At the r2SCAN+rVV10 level, F5 Sb1 Sr1 (Pbcm, #57) shows a maximum zone-center phonon frequency without the nonanalytic correction of 542 cm⁻¹, a differential Raman cross-section per unit volume of the most intense peak between 120 and 400 cm⁻¹ of 5.2 10⁻⁹ per cm and steradian, an area of the most intense Raman band in the 120–400 cm⁻¹ range as a percentage of the full-spectrum area of 4 % and a Raman efficiency summed over all non-longitudinal modes between 120 and 400 cm⁻¹ of 36.4 10⁻⁹ per cm and steradian. According to r²SCAN, the (011) facet of brownmillerite Sr2In2O5 has an E_surf of 1.19 J m-2. According to r²SCAN, PaNi3 (P63/mmc) has a shear modulus μ of 52 GPa and a Young's modulus of 142 GPa. According to HSE, ordered Hg0.5Zn0.5O (R-3m, #166) has a magnetization M of 0.00 μB/atom.